Calculated properties

| crystal | symmetry | case | functional | remark | result | measured |
|---|---|---|---|---|---|---|
| CaIrO3-type MgGeO3 | - | Mo on the Ge site, 1 in 6 | hybrid DFT (HSE06) | doubtful: differences from other cells or methods may come from unequal k-meshes, smearings or other settings | max. atomic spin moment m_s 1.222 μ_B | - |
| TaN | P-62m | Li substituting for Ta (6-fold site), 1 in 18 | DFT (r2SCAN) | - | density of electronic states g(E) within roughly 0.4 eV on either side of the Fermi level 0.163 states/eV per atom | - |
| HfTi2VO8 | Cm | S substituting for O (site 2 of 8), 1 in 32 | DFT (PBEsol) | - | ΔE_sub 4.30 eV | - |
| AuCu2NiSn2 | C2/m | (100) surface, 6.5 Å film | SevenNet-l3i5 (machine-learned potential) | - | surface energy 0.53 J/m² | - |
| KAlS2 | C2 | Sn substituting for Al (site 2 of 2), 1 in 8 | DFT-LDA | - | net spin magnetic moment per cell 1 μ_B; max. atomic spin moment m_s 0.159 μ_B | - |
| Ni5GaSe2 | I4/mmm | - | rVV10 | without LO-TO splitting | highest optical phonon frequency at Γ 287 cm-1 | - |
| MoPd4 | I4/m | neutral antisite Pd on the Mo sublattice, 30-atom cell | hybrid DFT (HSE06) | - | density of electronic states g(E) within roughly 0.4 eV on either side of the Fermi level 0.604 states/eV per atom | - |
| Ag2Te3Mo3O16 | C2 | neutral vacant O site (site 4 of 8), 24-atom cell | hybrid DFT (HSE06) | - | calculated max. energy gap near E_F 2.221 eV; calculated energy separation between the highest filled and lowest empty states 2.221 eV | undoped Ag2Te3Mo3O16 (C2): band gap = 2.85 eV |
| Au2Cu (10-10) | P-62m | 6.5 Å film | hybrid DFT (HSE06) | doubtful: it includes the strain energy of another functional's geometry | surface energy 1.03 J/m² | - |
| Sc2Ru3Al (100) | Cmmm | 8.7 Å film | DFT (PBEsol) | doubtful | density of electronic states g(E) within roughly 0.2 eV on either side of the Fermi level 1.002 states/eV per atom | - |
| PbZnSeTe | P3m1 | atomically thin sheet, 1 layer | r2SCAN+D3(BJ) | - | direction-averaged hole mass m_h (harmonic mean) 0.195 m_e | - |
| Ba2CuO3 | C2/m | - | DFT (PBEsol) | doubtful: it relaxed to a cell whose proportions differ from the given one's by over 8% | atomic volume 16.6 A^3/atom | - |